DFT results

With HSE, we obtain for a (001)-oriented surface of KInGe2O6 [C2/c] (5.4 Å thick film) an ionization potential (IP) of 6.81 eV.
Calculations on a sheet of Hf2PtSe4Te2 with WC (remark: doubtful) yield an ionization potential (IP) of 4.90 eV.
With TM, we obtain for a two-dimensional structure of ZnPS3 [P-1] (2L) an ionization potential (IP) of 6.41 eV.
With MGGAC, we obtain for a (010)-oriented surface of Rb2Se5 [C2/m] (12.7 Å thick film) an ionization potential (IP) of 4.59 eV.
With WC, we obtain for a (11-20)-oriented surface of AlSiCN [P3m1] (9.3 Å thick film) an ionization potential (IP) of 5.29 eV.
With r²SCAN, we obtain for S substituting for Cl in a sheet of WO2Cl2 (25% S) (remark: doubtful) an ionization potential (IP) of 7.24 eV.
With vdW-DF2, we obtain for a (110)-oriented surface of sodium tetrafluoroaluminate [Cmcm] (3.5 Å thick film) an ionization potential (IP) of 8.70 eV.
With r2SCAN+rVV10, we obtain for a two-dimensional structure of CdSn2O2Br2 [C2/m] (2L) an ionization potential (IP) of 6.04 eV.
Calculations on a (010)-oriented surface of Cu2GeO3 [Cc] (15.9 Å thick film) with HSE (remark: doubtful: the cells may differ in a second way, such as a distortion that only some of them made, so their differences needn't come from the stated change) yield an ionization potential (IP) of 6.27 eV.
Calculations on a two-dimensional structure of ScSCl [Pmmn] (3L) with TASK yield an ionization potential (IP) of 7.26 eV.
With rVV10, we obtain for a two-dimensional structure of GeAsSe [C2/m] (2L) an ionization potential (IP) of 4.86 eV.
Calculations on the (001) surface of LaVO4 [I41/a] (5.9 Å film) with GGA-PBEsol yield an ionization potential (IP) of 6.82 eV.
With r²SCAN, we obtain for the (100) surface of CdSe [Pmmn] (6.5 Å film) an ionization potential (IP) of 6.05 eV. Measurements on CdSe (phase not stated) find an ionisation energy of 6.62 eV (photothreshold).
Calculations on a (11-20)-oriented surface of MgHg2ZnS4 [R3m] (6.0 Å thick film) with GGA-PBEsol yield an ionization potential (IP) of 5.84 eV.
With GGA-PBEsol, we obtain for a (001)-oriented surface of IrSbTe [P213] (12.8 Å thick film) an ionization potential (IP) of 4.85 eV.
With r²SCAN, we obtain for a (10-10)-oriented surface of CaSn2Te3 [P-3m1] (15.4 Å thick film) an ionization potential (IP) of 4.94 eV.